Within r²SCAN, a VNi3/CdTe(110) Schottky contact is found to have an interface energy of 1.21 J/m².

Within r²SCAN, Sc in place of Ti at the interface of Ti5Si3(10-11) on Si(001) (0.56×10¹⁴ per cm²) (remark: an idealized interface; this method failed its lab check) is found to have a shift of the electron barrier (doped less clean) of -0.01 eV.